* MgTe [F-43m]: G₀W₀@r²SCAN (with r²SCAN's spin-orbit coupling added) calculated min. direct gap (G0W0, incl. SOC) 4.10 eV, calculated energy difference between the lowest direct and fundamental quasiparticle gaps (G₀W₀ including spin–orbit coupling) 0.04 eV
* magnesium zinc sulfide Mg4ZnS5 [I-4]: G₀W₀@r²SCAN (with r²SCAN's spin-orbit coupling added) calculated min. direct gap (G0W0, incl. SOC) 5.09 eV, calculated energy difference between the lowest direct and fundamental quasiparticle gaps (G₀W₀ including spin–orbit coupling) 0.00 eV
* cubic BZO [Pm-3m]: G₀W₀@r²SCAN (with r²SCAN's spin-orbit coupling added) calculated min. direct gap (G0W0, incl. SOC) 5.40 eV, calculated energy difference between the lowest direct and fundamental quasiparticle gaps (G₀W₀ including spin–orbit coupling) 0.28 eV
* rubidium zinc gold sulfide RbZnAuS2 [Cmme]: G₀W₀@r²SCAN (with r²SCAN's spin-orbit coupling added) calculated min. direct gap (G0W0, incl. SOC) 3.03 eV, calculated energy difference between the lowest direct and fundamental quasiparticle gaps (G₀W₀ including spin–orbit coupling) 0.06 eV
* PbGe2I6 [P-31m]: G₀W₀@r²SCAN (with r²SCAN's spin-orbit coupling added) calculated min. direct gap (G0W0, incl. SOC) 2.63 eV, calculated energy difference between the lowest direct and fundamental quasiparticle gaps (G₀W₀ including spin–orbit coupling) 0.00 eV
* InAsSe3 [Cmc2_1]: G₀W₀@r²SCAN (with r²SCAN's spin-orbit coupling added) calculated min. direct gap (G0W0, incl. SOC) 1.67 eV, calculated energy difference between the lowest direct and fundamental quasiparticle gaps (G₀W₀ including spin–orbit coupling) 0.46 eV
* Mg3CdTe4 [P-4m2]: G₀W₀@r²SCAN (with r²SCAN's spin-orbit coupling added) calculated min. direct gap (G0W0, incl. SOC) 3.14 eV, calculated energy difference between the lowest direct and fundamental quasiparticle gaps (G₀W₀ including spin–orbit coupling) 0.00 eV
* strontium lanthanum oxide SrLa2O4 [Fd-3m]: G₀W₀@r²SCAN (with r²SCAN's spin-orbit coupling added) calculated min. direct gap (G0W0, incl. SOC) 5.56 eV, calculated energy difference between the lowest direct and fundamental quasiparticle gaps (G₀W₀ including spin–orbit coupling) 0.00 eV